Calculated properties

## SnHgSeTe (space group P63mc)
rVV10 results
remark: doubtful: the gap is so narrow that the bands may be inverted
electron effective mass m*: 0.30 m_0

## Sc4GaAs5 (space group Imm2, #44)
optB88-vdW results
remark: doubtful
electron effective mass m*: 1.78 m_0

## CsLiS (space group P4/nmm, #129)
LDA results
remark: doubtful
electron effective mass m*: 0.67 m_0

## Ba4Mg2BiAsSb2 (space group Pm, #6)
HSE results
electron effective mass m*: 0.41 m_0

## Ag2CdGeS2Te2 (space group C2, #5)
LDA results
remark: doubtful: the gap is so narrow that the bands may be inverted
electron effective mass m*: 0.08 m_0

## Ba2GaSbO6 (space group Fm-3m, #225)
HSE results
electron effective mass m*: 0.20 m_0

## CsRb2Au3Br6 (space group C2/m, #12)
GGA-PBEsol results
electron effective mass m*: 0.60 m_0

## SrLaNO (space group R3m, #160)
SCAN+rVV10 results
electron effective mass m*: 0.61 m_0

## NaGaGeBrCl5 (space group P1, #1)
GGA-PBEsol results
electron effective mass m*: 0.69 m_0

## Ga2In2AlN5 (space group R-3m, #166)
GGA-PBEsol results
electron effective mass m*: 0.26 m_0

## Tl2NaIrF6 (space group Fm-3m, #225)
GGA-PBEsol results
electron effective mass m*: 0.52 m_0

## MgZrIrIn (space group F-43m)
LDA results
electron effective mass m*: 1.06 m_0

## Ba2SrS3 (space group P-3m1)
GGA-PBEsol results
electron effective mass m*: 0.42 m_0

## Ba2Lu2O5 (space group P4/mmm, #123)
mTASK results
electron effective mass m*: 0.69 m_0

## Pb4Mg2S3Se3 (space group C2/m, #12)
r²SCAN-L results
remark: doubtful
electron effective mass m*: 0.25 m_0

## BNbO4 (space group F-43m, #216)
BLYP results
remark: doubtful
electron effective mass m*: 2.79 m_0